Computed values

Formula & Symmetry & Method & Result \\
\hline
ZnPtNiHf & I-4m2 & r2SCAN & formation enthalpy -0.69 eV atom⁻¹ \\
InRuY2 & P4/mmm & r2SCAN & stiffness matrix element C11 156 GPa; stiffness matrix element C12 42.3 GPa; stiffness matrix element C13 66.1 GPa; stiffness matrix element C33 88.6 GPa; stiffness matrix element C44 47.0 GPa; stiffness matrix element C66 39.5 GPa \\
AgCeKS3 & Cmcm & r2SCAN+rVV10 & incompressibility 35 GPa \\
LaYPd6 & P4/mmm & r2SCAN & real part of the dielectric function at 633 nm 17; imaginary part of the dielectric function at 633 nm 18 \\